First-principles data

According to r2SCAN+rVV10, NpRb2Se3 (C2/m) has an elastic constant (C46) of 8.4 GPa.